Calculations on the V-Fe-Pt compound VFePt2 (Pmmn) with r2SCAN yield a ρ of 14.68 g/cm3, an energy relative to competing phases of -28 meV per atom, a cohesive energy (E_coh) of 5.72 eV per atom and a density of states at the Fermi energy of 0.45 per eV per atom.
With r2SCAN, we obtain for LiAl3 (P63/mmc) an average volume per atom of 16.0 Å^3/atom.